DFT results

compound, space group, functional, remark, result
Mn2CoSn3, Cmmm, r2SCAN, -, maximum local moment m_max 3.51 Bohr magnetons; magnetization 0.82 T; magnitude of the spin polarization at the Fermi level 12 %; energy by which FM order is favored over the best competing order 15 meV per magnetic atom
Co1 Ga4 Gd2 Ge2, I4/mmm, r2SCAN, -, maximum local moment m_max 7.09 Bohr magnetons; magnetization 0.00 T; magnitude of the spin polarization at the Fermi level 0.00 %; energy by which FM order is favored over the best competing order -15 meV per magnetic atom
Fe2 Mg1 O24 P6 Sn1 Ti2, R3, r2SCAN+U, -, maximum local moment m_max 4.04 Bohr magnetons; magnetization 0.00 T; energy by which FM order is favored over the best competing order -18 meV per magnetic atom
N1 Sc1 Ti3, Pm-3m, r2SCAN, -, maximum local moment m_max 0.45 Bohr magnetons; magnetization 0.00 T; magnitude of the spin polarization at the Fermi level 0.00 %; energy by which FM order is favored over the best competing order -22 meV per magnetic atom
O4 Ru1 Zn1, P2/c, r2SCAN+U, -, maximum local moment m_max 0.93 Bohr magnetons; magnetization 0.00 T; energy by which FM order is favored over the best competing order -34 meV per magnetic atom
Al15 As4 Cr1 Sb12, R3m, HSEsol, -, maximum local moment m_max 3.42 Bohr magnetons; magnetization 0.00 T
Nb2 Ni1 Se4, P-3m1, r2SCAN+rVV10, the magnetic order is undecided, maximum local moment m_max 1.00 Bohr magnetons; magnetization 0.15 T; magnitude of the spin polarization at the Fermi level 20 %; energy by which FM order is favored over the best competing order 1 meV per magnetic atom
Cu1 Na4 O6 Te1, C2/c, r2SCAN, the magnetic order is undecided, maximum local moment m_max 0.64 Bohr magnetons; magnetization 0.08 T; energy by which FM order is favored over the best competing order 0.0 meV per magnetic atom